crystal  symmetry  system  theory  remark  result
Zr3FeCu  C2/m  (100) surface, 7.8 Å film  HSE06 hybrid DFT  doubtful: it includes the strain energy of another functional's geometry  γ_surf 1.78 J/m²
(100)-oriented URh2Ge2 surface  P4/nmm  4.1 Å slab  r2SCAN meta-GGA  not the ground state; doubtful: it includes the strain energy of another functional's geometry  γ_surf 1.31 J/m²
CoNiIr2  P4/mmm  -  r2SCAN meta-GGA  -  density ρ 16.32 g/cm³; mean nearest-neighbour (NN) spacing 2.601 angstrom; average bond length from Ir to its 12 closest atoms 2.625 angstrom; average bond length from Ni to its 12 closest atoms 2.625 angstrom
V2Sn2S3Se5  Cm  -  r²SCAN+D3(BJ)  doubtful  heat of formation -0.68 eV/atom
Ba2LaHfO6  C2/m  zirconium substitutional on hafnium, substitution level 1/4  r2SCAN meta-GGA  -  substitutional energy 0.28 eV
ZnSnBi2  I-42d  -  DFT-LDA  doubtful: it includes the strain energy of another functional's geometry  heat of formation 0.11 eV/atom
Cs3RbGd4Se8  R-3m  -  DFT (PBEsol)  -  heat of formation -1.75 eV/atom
(110)-oriented TaRh4Al5 surface  P4/mmm  6.2 Å slab  DFT (PBEsol)  -  work function Φ 4.68 eV
InBi  P4/nmm  tellurium substitutional on bismuth, substitution level 1/16  DFT-LDA  -  DOS near EF (about ±0.4 eV) 0.352 states/eV per atom
CoCu3Al5  I-4m2  -  DFT (PBEsol)  -  lowest zone-center optical phonon frequency (negative if imaginary) 84.77 cm-1
Cu2Si  P-62m  -  r2SCAN meta-GGA  -  volume per atom 12.0 A^3/atom
RhCo2  P4/nmm  (001) surface, 10.4 Å film  optPBE-vdW  -  DOS near EF (about ±0.2 eV) 1.539 states/eV per atom; spin polarization ratio near the Fermi energy -36.93 %; maximum local spin moment 1.732 μ_B
Rb4IrO4  I4/m  neutral oxygen interstitial, 36-atom supercell  DFT-LDA  not the ground state  net magnetic moment of the simulation cell (spin only) 11.94 μ_B; maximum local spin moment 1.538 μ_B
InAuZrTe3  P-1  Zn substituting for In, 1 in 6  r2SCAN meta-GGA  -  substitutional energy 1.00 eV
CaRhAl5  P4/mmm  zirconium substitutional on calcium, substitution level 1/4  HSEsol  -  DOS near EF (about ±0.4 eV) 0.241 states/eV per atom
MgZn2WO6  R3  neutral O vacancy (4-fold site), 40-atom cell  RS-DDH  -  theoretical maximum bandgap in the neighbourhood of the Fermi energy 2.614 eV; theoretical gap between the highest occupied and lowest unoccupied levels 2.614 eV